We ran r²SCAN-D4//ωB97X-D3(BJ) on the gas-phase dissociative ionization e⁻ + YCl3(SMe2) → YCl3 + Me2S⁺ + 2 e⁻ (remark: not checked against measurements) and found that its thermodynamic energy threshold E_thr at 0 K is 9.66 eV. We ran CCSD(T)//ωB97X-D3(BJ) on H⁻ formation from CF3CH=CF2 by gas-phase DEA with CF3CCF2 as the neutral co-product (parent molecule: 1,1,3,3,3-pentafluoropropene) (remark: not checked against measurements) and found that its thermodynamic energy threshold E_thr at 0 K is 4.35 eV. When the gas-phase dissociative ionization e⁻ + Hthd → thd + H⁺ + 2 e⁻ (parent molecule: 2,2,6,6-tetramethyl-3,5-heptanedione (enol), thd: the neutral radical of the 2,2,6,6-tetramethyl-3,5-heptanedionato ligand) is calculated with r²SCAN-D4//ωB97X-D3(BJ), the thermodynamic energy threshold E_thr at 0 K is 17.67 eV. When the gas-phase dissociative ionization e⁻ + GeMe(NH2)3 → GeMe(NH2)2⁺ + NH2 + 2 e⁻ is calculated with PBE0-D3(BJ)//ωB97X-D3(BJ) (remark: not checked against measurements), the thermodynamic energy threshold E_thr at 0 K is 9.50 eV. When the reaction AlCl2(OH2)(g) + e⁻ → AlCl2⁺(g) + H2O(g) + 2e⁻ is calculated with CCSD(T)//ωB97X-D3(BJ) (remark: not checked against measurements), the thermodynamic energy threshold E_thr at 0 K is 8.64 eV. When dissociative electron attachment to gas-phase (CF3)2CHOH producing CF3CHCF3⁻ and OH (parent molecule: hexafluoroisopropanol) is calculated with CCSD(T)//ωB97X-D3(BJ) (remark: not checked against measurements), the thermodynamic energy threshold E_thr at 0 K is 1.52 eV. We ran r²SCAN-D4//ωB97X-D3(BJ) on the gas-phase dissociative ionization e⁻ + SiF4(PMe3) → SiF4⁺ + PMe3 + 2 e⁻ (remark: not checked against measurements) and found that its thermodynamic energy threshold E_thr at 0 K is 15.01 eV. We ran r²SCAN-D4//ωB97X-D3(BJ) on the gas-phase dissociative electron attachment e⁻ + PO2F → POF + O⁻ (remark: not checked against measurements) and found that its thermodynamic energy threshold E_thr at 0 K is 3.40 eV. When the reaction AlCl2(OCH2CF3)(g) + e⁻ → AlCl2⁺(g) + OCH2CF3(g) + 2e⁻ is calculated with PBE0-D3(BJ)//ωB97X-D3(BJ) (remark: not checked against measurements), the thermodynamic energy threshold E_thr at 0 K is 12.67 eV. We ran B2GP-PLYP-D3(BJ)//ωB97X-D3(BJ) on the gas-phase dissociative electron attachment e⁻ + Al(iBu)2 → Al(iBu) + iBu⁻ (remark: not checked against measurements) and found that its thermodynamic energy threshold E_thr at 0 K is 1.79 eV. When the gas-phase dissociative electron attachment e⁻ + SiH2(nPr) → SiH2⁻ + nPr is calculated with PBE0-D3(BJ)//ωB97X-D3(BJ) (remark: not checked against measurements), the thermodynamic energy threshold E_thr at 0 K is 1.51 eV. We ran ωB97M-V//ωB97X-D3(BJ) on the gas-phase ion-pair formation e⁻ + SiMe3(OAc) → SiMe2(OAc)⁺ + CH3⁻ + e⁻ (remark: not checked against measurements) and found that its thermodynamic energy threshold E_thr at 0 K is 9.08 eV. We ran CCSD(T)//ωB97X-D3(BJ) on the Al(NH2)2 + Cl⁻ channel of DEA to gaseous AlCl(NH2)2 (remark: not checked against measurements) and found that its thermodynamic energy threshold E_thr at 0 K is 1.72 eV. When the gas-phase dissociative ionization e⁻ + Mo(NtBu)(NH2)2 → Mo(NtBu)(NH2)⁺ + NH2 + 2 e⁻ is calculated with B2GP-PLYP-D3(BJ)//ωB97X-D3(BJ) (remark: not checked against measurements; a ground state's spin is unsure; spin-contaminated), the thermodynamic energy threshold E_thr at 0 K is 10.21 eV. We ran PBE0-D3(BJ)//ωB97X-D3(BJ) on the gas-phase dissociative ionization e⁻ + SiMe2I2 → SiMeI2⁺ + CH3 + 2 e⁻ (remark: not checked against measurements) and found that its thermodynamic energy threshold E_thr at 0 K is 10.64 eV. We ran r²SCAN-D4//ωB97X-D3(BJ) on SiH2F⁻ formation by electron attachment to gas-phase SiH2FI with loss of a neutral iodine atom (remark: not checked against measurements) and found that its thermodynamic energy threshold E_thr at 0 K is 1.90 eV. When the EI fragmentation Ir(CO)2 + e⁻ → [CO]⁺ + Ir(CO) + 2e⁻ (gas phase) is calculated with PBE0-D3(BJ)//ωB97X-D3(BJ) (remark: not checked against measurements), the thermodynamic energy threshold E_thr at 0 K is 16.16 eV. We ran PBE0-D3(BJ)//ωB97X-D3(BJ) on the gas-phase negative-ion formation process IrBr + e⁻ → Br + Ir⁻ (remark: not checked against measurements) and found that its thermodynamic energy threshold E_thr at 0 K is 1.62 eV. When the gas-phase dissociative electron attachment e⁻ + Hf(OMe)4(AsH3) → Hf(OMe)3(AsH3)⁻ (rearranged) + OCH3 is calculated with ωB97M-V//ωB97X-D3(BJ) (remark: not checked against measurements), the thermodynamic energy threshold E_thr at 0 K is 4.43 eV. We ran ωB97M-V//ωB97X-D3(BJ) on the gas-phase dissociative electron attachment e⁻ + Cd(OH)2 → Cd(OH)⁻ + OH (remark: not checked against measurements) and found that its thermodynamic energy threshold E_thr at 0 K is 1.79 eV. When the gas-phase dissociative ionization e⁻ + MoCpH2 → MoCpH⁺ + H + 2 e⁻ is calculated with ωB97M-V//ωB97X-D3(BJ) (remark: not checked against measurements), the thermodynamic energy threshold E_thr at 0 K is 9.14 eV. We ran PBE0-D3(BJ)//ωB97X-D3(BJ) on electron-impact ion-pair formation from gas-phase ReO2F2 giving ReOF2⁺ and O⁻ (remark: not checked against measurements; a ground state's spin is unsure) and found that its thermodynamic energy threshold E_thr at 0 K is 13.79 eV. We ran B2GP-PLYP-D3(BJ)//ωB97X-D3(BJ) on NiCl(NH3)⁻ formation by electron attachment to gas-phase NiCl2(NH3) with loss of a neutral chlorine atom (remark: not checked against measurements; a ground state's spin is unsure) and found that its thermodynamic energy threshold E_thr at 0 K is 2.53 eV. When the gas-phase dissociative electron attachment e⁻ + SnH2(NH2)2 → SnH(NH2)2⁻ + H is calculated with PBE0-D3(BJ)//ωB97X-D3(BJ) (remark: not checked against measurements), the thermodynamic energy threshold E_thr at 0 K is 1.14 eV. We ran PBE0-D3(BJ)//ωB97X-D3(BJ) on the gas-phase ion-pair formation e⁻ + SnCl3(OtBu) → SnCl2(OtBu)⁺ + Cl⁻ + e⁻ (remark: not checked against measurements) and found that its thermodynamic energy threshold E_thr at 0 K is 8.00 eV. We ran PBE0-D3(BJ)//ωB97X-D3(BJ) on the gas-phase dissociative ionization e⁻ + RhCp(CO)(PH3) → Rh(CO)(PH3) + Cp⁺ + 2 e⁻ (remark: not checked against measurements) and found that its thermodynamic energy threshold E_thr at 0 K is 11.77 eV. When the gas-phase dissociative ionization e⁻ + HNEtMe → CH2NHMe + CH3⁺ + 2 e⁻ (parent molecule: ethylmethylamine) is calculated with PBE0-D3(BJ)//ωB97X-D3(BJ), the thermodynamic energy threshold E_thr at 0 K is 13.33 eV. We ran ωB97M-V//ωB97X-D3(BJ) on I⁺ fragment ion production via e⁻ + OsI4 → OsI3 + I⁺ + 2e⁻ in the gas phase (remark: not checked against measurements; includes a large, rough spin-orbit shift) and found that its thermodynamic energy threshold E_thr at 0 K is 12.22 eV. When electron-impact ion-pair formation from gas-phase SnF3Br giving SnF3⁺ and Br⁻ is calculated with r²SCAN-D4//ωB97X-D3(BJ) (remark: not checked against measurements), the thermodynamic energy threshold E_thr at 0 K is 9.89 eV. When NbF2Cl2⁻ formation by electron attachment to gas-phase NbF2Cl3 with loss of a neutral chlorine atom is calculated with r²SCAN-D4//ωB97X-D3(BJ) (remark: not checked against measurements; a ground state's spin is unsure), the thermodynamic energy threshold E_thr at 0 K is 1.77 eV. When the gas-phase dissociative ionization e⁻ + Ti(NCO)(OMe)3 → Ti(NCO)(OMe)2⁺ + OCH3 + 2 e⁻ is calculated with B2GP-PLYP-D3(BJ)//ωB97X-D3(BJ) (remark: not checked against measurements), the thermodynamic energy threshold E_thr at 0 K is 11.22 eV. We ran PBE0-D3(BJ)//ωB97X-D3(BJ) on the reaction RhCl(OH)(g) + e⁻ → RhCl⁺(g) + OH⁻(g) + e⁻ (remark: not checked against measurements) and found that its thermodynamic energy threshold E_thr at 0 K is 10.31 eV.